Computed values

compound	symmetry	system	theory	remark	result	measured
BaSnNb2O6	P4/mmm	-	DFT (PBE)	-	density of states within about 0.2 eV of the Fermi level 0.304 states/eV per atom	-
hexagonal lanthanum(III) oxide	P$\bar{3}$m1	-3% (0001) biaxial strain	revPBE	-	lowest optical phonon at the zone centre (negative if imaginary) 93.03 cm⁻¹; mean electronic relative permittivity 4.699; long-wavelength refractive index (mean over directions) 2.168; birefringence (extraordinary less ordinary index) -0.070	unstrained La2O3 (P-3m1): electronic permittivity 4 (from refractive index squared), refractive index 2.03 (at 589 nm)
B2 AuCd	-	-0.5% (110) biaxial strain	DFT-LDA	-	density of states within about 0.2 eV of the Fermi level 0.231 states/eV per atom; mean Fermi velocity 15.60 10⁵ m/s; energy relative to the unstrained cell 0.610 meV/atom; mean in-plane stress, positive in tension -1.145 GPa	-
TaVN$_2$	Imm2	-	rSCAN	doubtful: it includes the strain energy of another functional's geometry	energy of formation -1.4 eV/atom	-